Computed values

As1 Ga4 N1 P2 (P3m1, no. 156), (11-20)-oriented surface, t<sub>film</sub> = 3.7 Å by r2SCAN => nearest-neighbor distance averaged over all atoms 2.135 Å, geometric slab thickness excluding atomic radii 2.775 Å, minimum interatomic distance 1.855 Å
Y3Pt2Si3 (Cmcm), (110) surface, 7.8 Å film by r2SCAN => nearest-neighbor distance averaged over all atoms 2.579 Å, geometric slab thickness excluding atomic radii 6.824 Å, minimum interatomic distance 2.397 Å
double perovskite Sr<sub>2</sub>InNbO<sub>6</sub> (P2<sub>1</sub>/c, no. 14), (0 1 0)-oriented surface, t<sub>film</sub> = 11.5 Å by HSE06 => nearest-neighbor distance averaged over all atoms 2.060 Å, geometric slab thickness excluding atomic radii 10.70 Å, minimum interatomic distance 1.829 Å
Bi2Ge2O7 (C2/m), (110) surface, 11.3 Å film by HSE06 => nearest-neighbor distance averaged over all atoms 1.827 Å, geometric slab thickness excluding atomic radii 9.962 Å, minimum interatomic distance 1.703 Å
Ag2 S3 (Fdd2, no. 43), (1 0 0)-oriented surface, t<sub>film</sub> = 9.0 Å by r2SCAN => nearest-neighbor distance averaged over all atoms 2.242 Å, geometric slab thickness excluding atomic radii 8.117 Å, minimum interatomic distance 2.022 Å
Al5 Co4 Ru1 (P4/mmm, no. 123), (1 1 0)-oriented surface, t<sub>film</sub> = 8.1 Å by r2SCAN => nearest-neighbor distance averaged over all atoms 2.425 Å, geometric slab thickness excluding atomic radii 6.305 Å, minimum interatomic distance 2.365 Å
Ca1 Mg1 P2 Sr1, slab model of the (110) surface, about 8 Å thick, orientation given in the ordered crystal's axes, with cadmium in place of the outermost calcium by PBEsol => nearest-neighbor distance averaged over all atoms 2.622 Å, distance between the outermost atomic planes 6.848 Å, minimum distance d<sub>min</sub> from a substitution site to any atom in the rest of the slab 2.470 Å
Pb3SnSe4 (P4/mmm), (110) surface, 6.1 Å film by HSE06 => nearest-neighbor distance averaged over all atoms 2.773 Å, geometric slab thickness excluding atomic radii 2.831 Å, minimum interatomic distance 2.691 Å
Rh3 V1 (Pm-3m, no. 221), (3 1 1)-oriented surface, t<sub>film</sub> = 4.5 Å by r2SCAN => nearest-neighbor distance averaged over all atoms 2.272 Å, geometric slab thickness excluding atomic radii 2.840 Å, minimum interatomic distance 2.158 Å
Mn2IrAl (F-43m), (110) surface, 6.2 Å film by r2SCAN => nearest-neighbor distance averaged over all atoms 2.586 Å, geometric slab thickness excluding atomic radii 4.590 Å, minimum interatomic distance 2.502 Å
Ba6 Ca1 Sr8 (R-3, no. 148), (0001)-oriented surface, t<sub>film</sub> = 8.5 Å by r2SCAN => nearest-neighbor distance averaged over all atoms 4.097 Å, geometric slab thickness excluding atomic radii 6.812 Å, minimum interatomic distance 4.033 Å
Bi1 Cu1 Pd1 Se3 (P2<sub>1</sub>2<sub>1</sub>2<sub>1</sub>, no. 19), (0 1 0)-oriented surface, t<sub>film</sub> = 11.9 Å by r2SCAN => nearest-neighbor distance averaged over all atoms 2.445 Å, geometric slab thickness excluding atomic radii 10.50 Å, minimum interatomic distance 2.336 Å
As1 Li1 Rb2 (Cmcm, no. 63), (0 1 0)-oriented surface, t<sub>film</sub> = 20.5 Å by PBEsol => nearest-neighbor distance averaged over all atoms 2.948 Å, geometric slab thickness excluding atomic radii 19.79 Å, minimum interatomic distance 2.404 Å
Co2 Cs1 P2 (I4/mmm, no. 139), (1 0 0)-oriented surface, t<sub>film</sub> = 3.6 Å by r2SCAN => nearest-neighbor distance averaged over all atoms 2.399 Å, geometric slab thickness excluding atomic radii 2.572 Å, minimum interatomic distance 2.081 Å
Au2 Sr1 Y1 Zn2 (P-3m1, no. 164), (11-20)-oriented surface, t<sub>film</sub> = 9.1 Å by r2SCAN => nearest-neighbor distance averaged over all atoms 2.760 Å, geometric slab thickness excluding atomic radii 6.884 Å, minimum interatomic distance 2.549 Å
Pt3 V1 (P6<sub>3</sub>/mmc, no. 194), (0001)-oriented surface, t<sub>film</sub> = 8.9 Å by r2SCAN => nearest-neighbor distance averaged over all atoms 2.656 Å, geometric slab thickness excluding atomic radii 6.706 Å, minimum interatomic distance 2.654 Å
Ag4 Co1 Sc5 (P4/mmm, no. 123), (1 1 0)-oriented surface, t<sub>film</sub> = 4.6 Å by r2SCAN => nearest-neighbor distance averaged over all atoms 2.702 Å, geometric slab thickness excluding atomic radii 2.467 Å, minimum interatomic distance 2.484 Å
Bi1 Ga2 Sn2 (I4/mmm, no. 139), (1 0 1)-oriented surface, t<sub>film</sub> = 3.8 Å by r2SCAN => nearest-neighbor distance averaged over all atoms 2.752 Å, geometric slab thickness excluding atomic radii 1.966 Å
Cu1 Fe4 Hf5 (P4/mmm, no. 123), (1 1 0)-oriented surface, t<sub>film</sub> = 8.7 Å by r2SCAN => nearest-neighbor distance averaged over all atoms 2.663 Å, geometric slab thickness excluding atomic radii 6.830 Å, minimum interatomic distance 2.587 Å
Co2 Ga3 Rh1 Zr3 (P-62m, no. 189), (10-10)-oriented surface, t<sub>film</sub> = 18.0 Å by r2SCAN => nearest-neighbor distance averaged over all atoms 2.565 Å, geometric slab thickness excluding atomic radii 16.61 Å, minimum interatomic distance 2.464 Å
Pt4 Ta3 (I4/mmm, no. 139), (1 1 0)-oriented surface, t<sub>film</sub> = 9.5 Å by r2SCAN => nearest-neighbor distance averaged over all atoms 2.642 Å, geometric slab thickness excluding atomic radii 7.184 Å, minimum interatomic distance 2.621 Å
Co1 Ni1 Ti1 Zn1 (F-43m, no. 216), (1 1 0)-oriented surface, t<sub>film</sub> = 6.1 Å by r2SCAN => nearest-neighbor distance averaged over all atoms 2.417 Å, geometric slab thickness excluding atomic radii 4.393 Å, minimum interatomic distance 2.337 Å
Cl2 Mo1 O2 (Cc, no. 9), two-dimensional crystal, layer count 1 by r²SCAN+rVV10 => nearest-neighbor distance averaged over all atoms 1.949 Å, distance between the outermost atomic planes 4.471 Å, lattice parameter a 3.927 Å, cell length b 7.720 Å
Ge1 Ir1 La1 N1 (P4/nmm, no. 129), (1 0 0)-oriented surface, t<sub>film</sub> = 12.1 Å by r2SCAN => nearest-neighbor distance averaged over all atoms 2.145 Å, geometric slab thickness excluding atomic radii 10.69 Å, minimum interatomic distance 1.899 Å